Calculated properties

When Zr4TiN5 (I4/m) is calculated with HSE06, the D(E) averaged from about 0.4 eV below to about 0.4 eV above EF is 0.320 states/eV per atom.
We ran PBEsol on a neutral Zn vacancy (site 2 of 3) in MgZn3S3Te (Pm) (32-atom cell) (remark: doubtful) and found that its total spin moment per cell is 0.136 μ_B and its maximum spin magnetic moment on a single atom is 0.030 μ_B.
When Ge(C) in monoclinic disilver carbonate (substituted fraction x = 1/6) is calculated with LDA, the calculated width of the largest electronic gap close to EF is 0.227 eV and the calculated occupied-unoccupied gap is 0.227 eV. Experiment gives undoped Ag2CO3 (monoclinic, P21/m) a band gap of 2.5 eV.
When neutral Va(W) (site 2 of 4) in tetragonal VW₇ (P4/mmm, no. 123) (V-rich environment, 32 atoms per supercell) is calculated with r2SCAN, the E_f is 4.3 eV.
We ran HSE06 on monoclinic CuNiZn₂Ge (P2/m, no. 10) and found that its formation energy from the elements is -0.1 eV atom⁻¹.
We ran HSE06 on neutral V(H) (site 1 of 4) in monoclinic ZnN₂H₄Te (P2₁, no. 4) (supercell of 32 atoms) (remark: doubtful: the result may have an error that comes from the set-up or the analysis) and found that its maximum spin magnetic moment on a single atom is 0.230 μ_B.
We ran r2SCAN on 6H-ZnS (P63mc) and found that its calculated width of the largest electronic gap close to EF is 2.743 eV and its calculated occupied-unoccupied gap is 2.743 eV. As measured, it has a band gap of 3.84 eV (6H).
When the (100) surface of inverse trirutile Cr2WO6 (P42/mnm) (6.8 Å film) is calculated with HSE06 (remark: not the ground state), the calculated VBM–CBM gap is 1.8 eV.